Relaxed structures from a DFT study of the gas-phase ligand exchange MoO2Cl2 + BBr3 → MoO2BrCl + BBr2Cl

They can include metastable forms and fragments. Learned potentials proposed many of the starting structures.

An intermediate (1 B, 3 Br, 2 Cl, 1 Mo and 2 O atoms, singlet), relaxed in ωB97X-D3(BJ):
9
pbc="F F F"
Mo 1.137 -0.373 -0.952
Cl 0.463 -1.014 -3.018
Cl -1.408 -0.159 -0.624
O 2.534 0.456 -1.293
O 1.597 -1.743 -0.16
Br -2.465 2.007 1.441
B -1.268 0.513 1.149
Br 0.725 1.243 1.01
Br -1.315 -0.929 2.446
